| compound | system | theory | remark | initial-state O 1s core-level shift (CLS) from the mean O binding energy in the defect-free film [eV] | initial-state contribution to the O 1s binding energy shift, referenced to the same atom with no defect present [eV] |
|---|---|---|---|---|---|
| indium zinc oxide (amorphous, 1 In per 3 Zn) | O atom (bonded to 1 In and 3 Zn; 2.77 Å from the defect) at an O vacancy holding one H (charge -1; as H on metal; the missing O was bonded to 1 In and 3 Zn; nearest metals Zn at 1.5 Å, Zn at 1.7 Å, Zn at 1.8 Å, Zn at 2.6 Å and Zn at 2.9 Å) | DFT (r2SCAN) | not checked against measurements; a learned potential made the glass; metals trap two of the electrons, and in HSE06 such forms are almost never as stable as charge +1; without the cell's charged background, about 0.2 eV higher per unit of positive charge; with the core hole its sign may differ | -0.05 | -0.07 |
| InGaZnO4 in the amorphous state | O atom (bonded to 2 In, 1 Ga and 1 Zn; 2.64 Å from the defect) at an O vacancy holding one H (charge -1; as H on metal; the missing O was bonded to 3 In and 1 Zn; nearest metals Zn at 1.7 Å, In at 2.0 Å, In at 2.3 Å, In at 2.3 Å and Zn at 3.0 Å) | DFT (r2SCAN) | not checked against measurements; a learned potential made the glass; it may ionize in a larger cell; metals trap two of the electrons, and in HSE06 such forms are almost never as stable as charge +1; without the cell's charged background, about 0.2 eV higher per unit of positive charge; with the core hole its sign may differ | -0.19 | -0.11 |
| amorphous In-Ga-Zn-O (In:Ga:Zn = 1:2:1) | O atom (bonded to 1 In, 1 Ga and 1 Zn; 3.12 Å from the defect) at interstitial H (charge -1; as H on metal; nearest metals Zn at 1.7 Å, In at 2.0 Å, In at 2.6 Å, Zn at 3.0 Å and Ga at 3.1 Å) | DFT (r2SCAN) | not checked against measurements; a learned potential made the glass; usually not the lowest form at this charge; without the cell's charged background, about 0.2 eV higher per unit of positive charge; with the core hole its sign may differ | -0.79 | 0.03 |
| amorphous In-Ga-Zn-O (In:Ga:Zn = 1:1:4) | O atom (bonded to 1 In and 3 Zn; 3.13 Å from the defect) at an O vacancy holding one H (charge +1; as H on metal; the missing O was bonded to 1 In, 1 Ga and 2 Zn; nearest metals Ga at 1.9 Å, Zn at 2.0 Å, In at 2.5 Å, Zn at 2.6 Å and Zn at 3.3 Å) | DFT (r2SCAN) | not checked against measurements; a learned potential made the glass; without the cell's charged background, about 0.2 eV higher per unit of positive charge; with the core hole its sign may differ | 0.06 | 0.20 |
| Ga2O3 in the amorphous state | O atom (bonded to 3 Ga; 2.91 Å from the defect) at an O vacancy (charge 0; the missing O was bonded to 3 Ga; nearest metals Ga at 1.5 Å, Ga at 1.6 Å, Ga at 2.2 Å, Ga at 3.4 Å and Ga at 3.5 Å) | DFT (r2SCAN) | not checked against measurements; a learned potential made the glass; with the core hole its sign may differ | 0.19 | -0.34 |
| indium gallium oxide (amorphous, 1 In per 2 Ga) | O atom (bonded to 1 In and 2 Ga; 3.66 Å from the defect) at an O vacancy holding one H (charge +1; as H on metal; the missing O was bonded to 1 In and 3 Ga; nearest metals Ga at 2.1 Å, Ga at 2.1 Å, In at 2.2 Å, Ga at 2.4 Å and Ga at 3.2 Å) | DFT (r2SCAN) | not checked against measurements; a learned potential made the glass; without the cell's charged background, about 0.2 eV higher per unit of positive charge; with the core hole its sign may differ | -0.48 | 0.06 |
| amorphous In-Ga-Zn-O (In:Ga:Zn = 5:1:6) | O atom (bonded to 1 In, 1 Ga and 2 Zn; 3.51 Å from the defect) at interstitial H (charge -1; as H on metal; nearest metals Ga at 1.6 Å, Ga at 2.4 Å, Zn at 2.4 Å, Zn at 2.9 Å and In at 3.2 Å) | DFT (r2SCAN) | not checked against measurements; a learned potential made the glass; usually not the lowest form at this charge; without the cell's charged background, about 0.2 eV higher per unit of positive charge; with the core hole its sign may differ | 0.37 | -0.14 |
| amorphous In-Ga-Zn oxide (In:Ga:Zn = 1:1:2) | O atom (bonded to 2 In and 2 Zn; 3.49 Å from the defect) at interstitial H (charge -1; as H on metal; nearest metals Zn at 1.7 Å, Zn at 1.8 Å, Ga at 2.2 Å, Zn at 2.9 Å and Zn at 3.1 Å) | DFT (r2SCAN) | not checked against measurements; a learned potential made the glass; usually not the lowest form at this charge; includes a lasting rearrangement of the glass; without the cell's charged background, about 0.2 eV higher per unit of positive charge; with the core hole its sign may differ | -0.32 | -0.01 |
| amorphous In-Ga-Zn-O (In:Ga:Zn = 10:1:1) | O atom (bonded to 3 In and 1 Zn; 3.51 Å from the defect) at an O vacancy holding one H (charge -1; as H on metal; the missing O was bonded to 4 In; nearest metals In at 1.7 Å, In at 1.9 Å, In at 2.2 Å, In at 3.1 Å and In at 3.7 Å) | DFT (r2SCAN) | not checked against measurements; a learned potential made the glass; it may ionize in a larger cell; metals trap two of the electrons, and in HSE06 such forms are almost never as stable as charge +1; without the cell's charged background, about 0.2 eV higher per unit of positive charge; with the core hole its sign may differ | 0.26 | 0.09 |